Computed values

compound	symmetry	case	method	remark	result
tetragonal barium hafnium zirconium oxide (Ba3HfZr2O9)	P4/mmm	-	DFT (PBE)	-	energy of formation -3.3 eV/atom
orthorhombic MnFe2Pt2Ni7 intermetallic	Pmmm	-1% uniaxial strain parallel to [001]	DFT (PBE)	-	density of states within about 0.4 eV of the Fermi level 0.873 states/eV per atom; spin polarisation near the Fermi level -36.83 %; largest spin moment on one atom 3.509 μB; energy relative to the unstrained cell 0.521 meV/atom; uniaxial stress, positive in tension -1.481 GPa
rhombohedral potassium cadmium phosphide (KCd4P3)	R-3m	biaxial ε∥ = +3%, (0001) plane	PET-OMAD-S (machine-learned potential)	without LO-TO splitting	top optical phonon 276 cm-1
trigonal yttrium aluminum nitride (YAlN2)	P3m1	-	PET-OMat-S+D3(BJ) (machine-learned potential)	-	energy of formation -1.4 eV/atom
rhombohedral magnesium zinc oxide (Mg6ZnO7)	R-3m	biaxial ε∥ = -1.2%, (0001) plane	PET-MAD-S 1.6+D3(BJ) (machine-learned potential)	-	volume 9 Å³/atom
tetragonal ordered Ba0.5Ca0.5ZrO3	P4/mmm	-	DFT (PBE)	-	calculated band gap 3.2 eV
monoclinic Fe3Zn4 intermetallic	C2/m	-	MACE-MPA-0 (machine-learned potential)	doubtful: it relaxed to a cell whose proportions differ from the given one's by over 8%	lowest optical phonon at the zone centre (negative if imaginary) 98.52 cm⁻¹
Nb5C2N3	R-3m	-1.2% biaxial strain in the (0001) plane	rSCAN	-	density of states within about 0.2 eV of the Fermi level 0.403 states/eV per atom